Computed values

r²SCAN run on ordered Hf₀.₂₅Ti₀.₇₅N (I4/mmm, no. 139), boron atom occupying a nitrogen lattice site (B_N) (next to 1 Hf and 5 Ti), 1-in-16 replacement finished: lattice constant a = 4.339 Å, unit-cell parameter c = 8.677 Å, average of the 6 shortest interatomic distances from the doping site = 2.162 Å, per-atom volume change ΔV/V0 = 1.034 %
GGA-PBEsol run on CoPtNi₃Al₃ (Pm, no. 6), neutral vacant nickel site (Va_Ni) (site 1 of 3), supercell size: 24 atoms, reference: pure elements finished: ΔEf = 1.0 eV
HSE run on Ti4Nb2Mo (P-1), (001) surface, 18.1 Å film finished: DOS near EF (about ±0.2 eV) = 0.942 states/eV per atom
HSE run on Ca3NSb (P63/mmc), Sn substituting for Sb, 1 in 6 (remark: doubtful) finished: net spin magnetisation per cell = 0.250 Bohr magnetons, maximum local spin moment = 0.038 Bohr magnetons
GGA-PBEsol run on YNi₅B₂ (Immm, no. 71), neutral vacant boron site (Va_B), simulation box of 32 atoms finished: DOS near EF (about ±0.4 eV) = 0.594 states/eV per atom
LDA run on ordered In₀.₆₂₅Ga₀.₃₇₅Te (I4/mmm, no. 139) finished: DOS near EF (about ±0.4 eV) = 0.413 states/eV per atom
GGA-PBEsol run on La3Pd3Ge, (010) film, about 9 Å thick (on the ordered crystal's own axes), with Sc for the outermost La finished: mean nearest-neighbour distance = 2.714 Å, out-of-plane distance between the outermost atoms = 6.629 Å, substituent–host NN distance in the slab = 2.787 Å
r²SCAN run on MgPb₂SSe₂ (Imm2, no. 44), (100) face, 8.1 Å thick film finished: mean nearest-neighbour distance = 2.633 Å, slab thickness between the outermost nuclei = 6.935 Å, separation of the closest pair of atoms = 2.411 Å
PET-OMat-S (machine-learned potential) run on Hf4MoC3N2 (R-3m), neutral Hf vacancy (site 1 of 2), 30-atom cell, from the pure elements finished: ΔEf = 5.0 eV
r2SCAN+D3(BJ) run on SrZn₂AlSi (I4mm, no. 107), (100) face, 4.2 Å thick film finished: work function φ = 3.5 eV
r2SCAN+SOC run on Sr2MgPt2Sn3 (Cm) finished: DOS near EF (about ±0.2 eV) = 0.376 states/eV per atom
optB88-vdW run on Ti₃Se₄ (C2/m, no. 12), (110) face, 16.6 Å thick film finished: work function φ = 4.8 eV
r2SCAN+D3(BJ) run on La₂PbI₂ (P3̄m1, no. 164), neutral lead-on-lanthanum antisite (Pb_La), simulation box of 35 atoms finished: mean radial displacement of the defect's first coordination shell (positive outward) = 0.167 Å, largest host-atom relaxation distance = 0.247 Å
GGA-PBEsol run on Cd₆S₅Se (C222, no. 21) finished: enthalpy of formation = -0.6 eV atom⁻¹
r2SCAN+D3(BJ)-ATM run on Nb₂VMo₅ (I4/mmm, no. 139), tantalum atom occupying a niobium lattice site (Ta_Nb), Ta doping level: 25% finished: DOS near EF (about ±0.4 eV) = 0.602 states/eV per atom
GGA-PBEsol run on ordered Ta₀.₅Nb₀.₅W₀.₅Mo₁.₅ (P2₁/m, no. 11) finished: bulk modulus = 258 GPa
r²SCAN run on In₄NAs₃ (Amm2, no. 38), germanium atom occupying an arsenic lattice site (Ge_As) (site 1 of 2), 1-in-12 replacement finished: lattice constant a = 4.101 Å, unit cell dimension b = 8.292 Å, unit-cell parameter c = 11.69 Å, average of the 4 shortest interatomic distances from the doping site = 2.609 Å, per-atom volume change ΔV/V0 = 0.043 %
LDA run on HfTa₂C₂ (Immm, no. 71), neutral tantalum-on-hafnium antisite (Ta_Hf), simulation box of 35 atoms finished: DOS near EF (about ±0.4 eV) = 0.325 states/eV per atom
r²SCAN run on V₂MoAu (P4/mmm, no. 123), (110) face, 6.6 Å thick film finished: calculated bandgap = 0.0 eV
WC run on In₄Ga₃PAs₆ (P1, no. 1), neutral arsenic-on-gallium antisite (As_Ga) (site 3 of 3), supercell size: 28 atoms, reference: pure elements (remark: doubtful: it includes the strain energy of another functional's geometry) finished: ΔEf = 1.9 eV
r²SCAN run on Ni₃Cu (C2/m, no. 12), (010) face, 4.9 Å thick film finished: DOS near EF (about ±0.2 eV) = 0.789 states/eV per atom, spin polarization around the Fermi energy = -54.08 %, maximum local spin moment = 0.892 Bohr magnetons
BEEF-vdW run on Ti6MoCo5 (Immm), (001) surface, 18.8 Å film (remark: doubtful: it includes the strain energy of another functional's geometry) finished: specific surface energy = 2.0 J m⁻²
BLYP run on Pd₄Ag₅ (C2/m, no. 12), platinum atom occupying a palladium lattice site (Pt_Pd) (next to 8 Ag and 4 Pd), 1-in-16 replacement finished: DOS near EF (about ±0.4 eV) = 0.443 states/eV per atom
PET-OMAD-S (machine-learned potential) run on Pt₅Al (C2/m, no. 12), (100) face, 5.7 Å thick film finished: specific surface energy = 1.7 J m⁻²
LDA run on Ti₃Sn (Pm3̄m, no. 221), cadmium atom occupying a tin lattice site (Cd_Sn), 1-in-8 replacement finished: DOS near EF (about ±0.4 eV) = 1.512 states/eV per atom
GGA-PBEsol run on Sc6Al2CN (I4/mmm) finished: DOS near EF (about ±0.4 eV) = 0.356 states/eV per atom
HSE run on tetragonal lead(II) titanate (P4mm, no. 99), scandium atom occupying a lead lattice site (Sc_Pb), 1-in-8 replacement finished: substitution energy = -3.9 eV
N12 run on rhombohedral bismuth iron oxide, selenium atom occupying an iron lattice site (Se_Fe), 1-in-8 replacement (remark: doubtful: it includes the strain energy of another functional's geometry) finished: substitution energy = 2.5 eV
optB88-vdW run on CaRu₂P₂ (I4/mmm, no. 139), neutral vacant calcium site (Va_Ca), simulation box of 25 atoms finished: DOS near EF (about ±0.4 eV) = 0.363 states/eV per atom
r²SCAN run on Ti₂W₂C₃ (C2/m, no. 12) finished: DOS near EF (about ±0.2 eV) = 0.329 states/eV per atom
r²SCAN run on Y6Sb5Se (C2/m), neutral Y vacancy (site 2 of 2), 36-atom cell finished: DOS near EF (about ±0.4 eV) = 0.170 states/eV per atom
HSE run on Ru₃Rh (Imm2, no. 44), (100) face, 6.7 Å thick film (remark: doubtful: it includes the strain energy of another functional's geometry) finished: specific surface energy = 3.5 J m⁻²